DFT results

Crystal; Symmetry; System; Functional; Result
tetragonal Li2CdSiS4; I-4; -; DFT-HSE06; me* 0.36 m_0
Zr2WTi2C5; R3m; neutral W vacancy, 40-atom cell, from the pure elements; DFT-r2SCAN; defect formation energy 4.4 eV